{"formula": "Hf3Ta3Ti2", "sg": "Pmmm", "case": "1 + 1 superlattice", "xc": "PBE", "average distance d_avg from Hf to the 8 nearest atoms [Å]": 2.950}